Calculated properties

Compound	Case	Method	Remark	Energy with that N displaced into the electrode, relative to leaving it in place [eV]
MoSi₂(110)/w-AlN(0001)/MoSi₂(110) heterostructure under short-circuit boundary conditions	8 cation planes thick, tetragonal MoSi2 strained to fit the film, abrupt single-domain model, polarized from bottom to top, with one N moved from the film's outermost layer into the electrode at the top interface, one per 75 Å², neutral cell	PBEsol with a finer k-mesh on r²SCAN+rVV10 geometries	not checked against measurements; an electrode reconstructed; includes the electrode's rearranging	4.25